Computed values

Mg2SnSiAs4 (I-4) / mTASK / energy at which optical absorption first reaches 10 per micrometre 2.828 eV / reflectivity at 589 nm 24.17 % / refractive index n (λ = 589 nm) 2.934 / extinction coefficient at 589 nm 0.000 / refractive index n (λ = 193 nm) 2.088 / extinction coefficient at 193 nm 2.110
CdPb₃S₂SeTe (I4mm, No. 107), on the lattice of MgPb3S2SeTe / SCAN+rVV10 / average DOS within approximately ±0.4 eV of the Fermi level 0.098 states/eV per atom
Ca₃TaO₆ (C2/m, No. 12), +1.5% biaxial strain in the (100) plane / DFT (PBEsol) / volume per atom 13.7 A^3/atom
NpPt (Cmcm, No. 63), +3% biaxial strain in the (001) plane / DFT-LDA / magnetic moment per atom 1.91 μB/atom
chalcopyrite MgSiP₂ (I4̄2d, No. 122), -4.5% uniaxial strain along [110], other dimensions held / r2SCAN meta-GGA / electron band mass 0.34 m0
V3Cu (Cmmm) / MS-B86bl / average DOS within approximately ±0.2 eV of the Fermi level 0.922 states/eV per atom / ⟨v_F⟩ 3.228 10⁵ m/s
V₃Al (Cmcm, No. 63) / PET-OMAD-S (machine-learned potential) / bulk modulus B 156 GPa
LuV₂ (P6/mmm, No. 191), on the lattice of UV2 / PBEsol+U / average DOS within approximately ±0.2 eV of the Fermi level 1.750 states/eV per atom / ⟨v_F⟩ 2.192 10⁵ m/s
SiH₄ (C2/c, No. 15) / GW (G0W0 from r²SCAN) / calculated electronic band gap 9.34 eV
Co₂GaGe (Fm3̄m, No. 225), +2.25% uniaxial strain along [111], other dimensions held / WC / orbital contribution to the magnetic moment of the most magnetic element 0.027 μB
PdFeCo6 (Cmmm) / DFT (PBEsol) / average DOS within approximately ±0.2 eV of the Fermi level 1.037 states/eV per atom / spin polarisation in the vicinity of the Fermi level -69.37 % / Voigt–Reuss–Hill shear modulus 98.52 GPa / aggregate Young's modulus Y (VRH) 258.2 GPa / largest local spin magnetic moment μ_spin 2.678 μB / ν_H 0.310
C4H12Ag2N4O8Pt (P21/c), at 0.5 GPa / r²SCAN+D3(BJ) (remark: doubtful) / hole effective mass (harmonic mean over directions) 0.998 m0
LaNiAl (C2/m, No. 12) / DFT (PBEsol) / E_form -0.52 eV atom⁻¹
Ti6Mo7 (R-3m) / r2SCAN meta-GGA / average DOS within approximately ±0.4 eV of the Fermi level 0.898 states/eV per atom
TiCoPtAl (F4̄3m, No. 216), -1.2% uniaxial strain along [001] / DFT (PBEsol) / magnetic moment per atom 0.39 μB/atom
W3Pt2Ni (P4/mmm) / PET-OMat-S (machine-learned potential) / Voigt–Reuss–Hill shear modulus 121.2 GPa / aggregate Young's modulus Y (VRH) 316.1 GPa / second-order elastic constant C11 507.3 GPa / second-order elastic constant C12 113.7 GPa / second-order elastic constant C13 197.7 GPa / second-order elastic constant C33 393.8 GPa